Simulation summary

(0001)-oriented α-Al2O3 with its surface hydroxylated to 15.3 bridging OH per nm², surface Al atom (bonded to 5 O; 1.4 Å below the adsorbate-free surface's top heavy atom; one of 2 alike) beside reacted MoCl5 (turned into Cl5HMoO (with OH from the slab, with no bond to the surface)), at a coverage of 0.73/nm²
functional: r²SCAN on r²SCAN+rVV10 geometries
remark: other products may be lower
ground-state q_Bader(Al): 2.50 e
Bader charge on Al in the core-hole state, including the charge of the hole: 2.96 e
max–min spread in initial-state Al 2p3/2 chemical shifts among like atoms: 0.08 eV

VN (space group P-6m2, no. 187), aluminum diffusing by the vacancy mechanism, initial configuration Al on N site plus V(N), ground-state pair has Al shifted to the V site
functional: DFT (r2SCAN)
remark: a structure wasn't relaxed in its final electronic state
QTAIM charge of Al in the ground-state configuration: 2.13 e
local magnetic moment on Al in the most stable configuration: 0 Bohr magnetons
relaxation volume in the lowest-energy state: 10.6 Å^3
shortest Al–N interatomic distance in the most stable configuration: 1.82 Å
shortest Al–V interatomic distance in the most stable configuration: 2.21 Å

monoclinic-phase HfO2(010) between two Mo(110) electrodes, added Al atom (bonded to 1 O at 1.93 Å and 8 Mo at 2.71 to 3.14 Å; in the electrode's outer plane) at Al on Mo's site (in the electrode's outer plane) in a stack
functional: DFT (r2SCAN)
remark: one small model of the interface
q_Bader(Al) in the ground state: 1.15 e

bixbyite Sc2O3, Al_Sc-V_O pair, charge +2, on the Sc site with 6 O at 2.08 to 2.16 Å, atom: Al with 5 O at 1.82 to 1.95 Å, part of the defect
functional: DFT (r2SCAN)
Al Bader charge q (ground state): 2.49 e

wurtzite AlN (space group P63mc), B on Al's site next to Hf on Al's site, charge -1
functional: DFT (r2SCAN)
remark: the ground state's spin is unsure
net atomic charge from Bader analysis for one Al atom 4.4 Å from the center of the defect: 2.40 e
net atomic charge from Bader analysis for one Al atom 4.5 Å from the center of the defect: 2.40 e
net atomic charge from Bader analysis for one Al atom 5.0 Å from the center of the defect: 2.40 e
net atomic charge from Bader analysis for one N atom 5.5 Å from the center of the defect: -2.40 e
net atomic charge from Bader analysis for one N atom 5.9 Å from the center of the defect: -2.40 e

B3 AlAs, point defect Cu_Al, charge -2, atom: Al with 4 As at 2.41 to 2.48 Å, 4.0 Å from the defect
functional: DFT (r2SCAN)
Al Bader charge q (ground state): 2.00 e
Δq_Bader(Al) relative to the pristine bulk: -0.02 e

F-terminated monoclinic HfO2(001) (7.6 bridging F/nm²), Al atom (bonded to 3 Cl, and to O of the surface) of intact adsorbed AlCl3, at a coverage of 0.95/nm²
functional: r²SCAN on r²SCAN+rVV10 geometries
remark: one of several forms of this termination; the surface is metastable, as it has a lower form
ground-state q_Bader(Al): 2.41 e
Bader charge on Al in the core-hole state, including the charge of the hole: 2.62 e
screening electrons gained by the adsorbate with the core hole (Bader count, which overstates charge transfer): 0.20

clean Pt(111), Al atom (in AlCl2; bonded to 2 Cl, and to 2 Pt of the surface) of the adsorbed product of the step AlCl3 → AlCl2* + Cl*, at a coverage of 0.94/nm²
functional: r²SCAN on r²SCAN+rVV10 geometries
remark: the program warned about the relaxation's electronic state; the product may have lower forms
ground-state q_Bader(Al): 2.25 e
Bader charge on Al in the core-hole state, including the charge of the hole: 1.87 e
screening electrons gained by the adsorbate with the core hole (Bader count, which overstates charge transfer): 1.20

bare TiN(100), Al atom (in CH3Al; bonded to C, and to N of the surface) of the adsorbed product of the step AlMe2* → AlMe* + Me* (earlier: AlMe3 monomer dissociates at its bond to Me), coverage 0.86 per nm²
functional: r²SCAN on r²SCAN+rVV10 geometries
remark: the program warned about the relaxation's electronic state; the product may have lower forms
ground-state q_Bader(Al): 0.98 e
Bader charge on Al in the core-hole state, including the charge of the hole: 0.62 e
screening electrons gained by the adsorbate with the core hole (Bader count, which overstates charge transfer): 1.21

non-crystalline Ta2O5 carrying 4.7 OH per nm² of surface, Al atom (in C2H5Al; bonded to C, and to 3 O of the surface) of the adsorbed product of the step O-H* + O-AlEt2* → (O)2AlEt* + C2H6 (earlier: AlEt3 monomer binds at O-H and loses Et as C2H6), at a coverage of 0.79/nm²
functional: r²SCAN on r²SCAN+rVV10 geometries
remark: one small patch, and a learned potential made the glass; the surface is metastable, as it has a lower form; the product may have lower forms
ground-state q_Bader(Al): 2.40 e
Bader charge on Al in the core-hole state, including the charge of the hole: 2.70 e
screening electrons gained by the adsorbate with the core hole (Bader count, which overstates charge transfer): 0.38

bixbyite In2O3, Al_In-Hf_In pair, charge +1, on the In site with 6 O at 2.18 Å and the In site with 6 O at 2.13 to 2.23 Å, atom: Al with 6 O at 1.97 to 2.05 Å, part of the defect
functional: DFT (r2SCAN)
Al Bader charge q (ground state): 2.52 e

bare Cu2O(111), Al atom (in C4H10Al; bonded to 2 C, and to 2 O of the surface) of reacted AlEt3 (split into C4H10Al (on Cu and O) and C2H5O (with O from the slab, with no bond to the surface)), coverage 0.81 per nm²
functional: r²SCAN on r²SCAN+rVV10 geometries
remark: another termination may be more stable; the surface is metastable, as it has a lower form; other products may be lower
ground-state q_Bader(Al): 2.36 e
Bader charge on Al in the core-hole state, including the charge of the hole: 2.54 e
screening electrons gained by the adsorbate with the core hole (Bader count, which overstates charge transfer): 0.28

bare GaN(10-10) surface, Al atom (bonded to 2 C and Cl, and to N of the surface) of intact adsorbed AlMe2Cl, at a coverage of 1.01/nm²
functional: r²SCAN on r²SCAN+rVV10 geometries
remark: at best metastable, as a reacted form is lower
ground-state q_Bader(Al): 2.31 e
Bader charge on Al in the core-hole state, including the charge of the hole: 2.39 e
screening electrons gained by the adsorbate with the core hole (Bader count, which overstates charge transfer): 0.25